First-principles data

When Fe4ZrN5 in P3m1 is calculated with DFT (r2SCAN), the magnetization M is 0.00 Bohr magnetons per atom. We ran DFT (r2SCAN) on ZnAlPSe in Pbam, no. 55 and found that its V/N is 22.0 A^3/atom. When KGdGeS₄ in P2₁, no. 4 is calculated with DFT (PBE), the V/N is 26.7 A^3/atom. When NbMoO5Br in Cm is calculated with r2SCAN+rVV10, the magnetization M is 0.00 Bohr magnetons per atom. When Ba₂OTe in P4/nmm, no. 129 is calculated with r2SCAN+rVV10, the ρ is 5.48 g cm⁻³, the energy above the lowest-energy combination of other phases is -47 meV/atom and the cohesive energy per atom is 4.97 eV atom⁻¹. When BaMnRuP₂ in Cmme, no. 67 is calculated with DFT (r2SCAN), the ρ is 5.84 g cm⁻³, the energy above the lowest-energy combination of other phases is 120 meV/atom, the cohesive energy per atom is 4.61 eV atom⁻¹ and the density of states at the Fermi level is 0.47 per eV per atom. We ran HSE06+D3 on Pt₆S₅Br₂ in Imm2, no. 44 and found that its magnetization M is 0.00 Bohr magnetons per atom. When Cr₂TaO₆ in P4₂/mnm, no. 136 is calculated with r2SCAN+U, the ρ is 6.77 g cm⁻³, the energy above the lowest-energy combination of other phases is 16 meV/atom and the density of states at the Fermi level is 0.22 per eV per atom. We ran DFT (PBE) on ScFeGe in P6̄2m, no. 189 and found that its bulk modulus K is 100 GPa. When MgMn₁₉O₂₀ in I4̄, no. 82 (transition: Curie) is calculated with r2SCAN+U linear response, the Weiss temperature from linear-response exchange parameters is -999 K. We ran DFT (r2SCAN) on Cs2Cd6O7 in P42/mnm and found that its magnetization M is 0.00 Bohr magnetons per atom. When TeI₂Br₂ in P1̄, no. 2 is calculated with r2SCAN+rVV10, the magnetization M is 0.00 Bohr magnetons per atom. We ran DFT (r2SCAN) on SmIn₄Te₅ in R3̄m, no. 166 and found that its heat of formation is -0.68 eV atom⁻¹. We ran DFT (r2SCAN) on LiPt6B in R-3 and found that its ρ is 17.33 g cm⁻³, its energy above the lowest-energy combination of other phases is 94 meV/atom, its cohesive energy per atom is 5.50 eV atom⁻¹ and its density of states at the Fermi level is 0.72 per eV per atom. When Mn₃W₂O₁₂ in P3̄, no. 147 is calculated with DFT (PBE), the ρ is 5.72 g cm⁻³, the energy above the lowest-energy combination of other phases is 140 meV/atom and the cohesive energy per atom is 5.65 eV atom⁻¹. We ran hybrid DFT (HSE06) on LiBaSb in P6̄m2, no. 187 and found that its calculated band gap E_g is 1.25 eV. When NbIrAl in P6̄2c, no. 190 is calculated with DFT (r2SCAN), the magnetization M is 0.00 Bohr magnetons per atom. We ran DFT (r2SCAN) on Pb₂ScSbO₆ (lead scandium antimonate) in R3, no. 146 and found that its ε_elec from r2SCAN is 5.47. When CuNi₄O₅ in I4/m, no. 87 is calculated with r2SCAN+rVV10, the heat of formation is -1.09 eV atom⁻¹. When AgSbI₄ in Imma, no. 74 is calculated with r2SCAN+rVV10, the calculated band gap E_g is 1.15 eV. When ErZnF₅ in Immm, no. 71 is calculated with DFT (r2SCAN), the heat of formation is -3.66 eV atom⁻¹. When AgCd₂InSe₄ in I4̄, no. 82 is calculated with r2SCAN+rVV10, the ρ is 5.66 g cm⁻³, the energy above the lowest-energy combination of other phases is 5 meV/atom and the cohesive energy per atom is 3.02 eV atom⁻¹. When Tl2BiF5 in C2/c is calculated with DFT (PBE), the V/N is 21.0 A^3/atom. We ran hybrid DFT (HSE06) on Na₂CuCdF₇ in Imma, no. 74 and found that its calculated E_g (direct) is 3.00 eV and its ρ is 4.00 g cm⁻³.